Computed values

crystal  system  functional  selectivity
SiO2 with the CFI topology at a temperature of 250 K and a pressure of 1 bar  binary CF4/N2, y_CF4 = 10%  Ours   (PBE-D4)  34.9